Simulation summary

With GGA-PBEsol, we obtain for the CoP(001) surface in Pnma (13.7 Å film) an electronic DOS in a window of about ±0.2 eV centered on the Fermi energy of 0.437 states/eV per atom.
With WC, we obtain for the Ru(111) surface in Fm3̄m (10.9 Å film) an electronic DOS in a window of about ±0.2 eV centered on the Fermi energy of 1.239 states/eV per atom.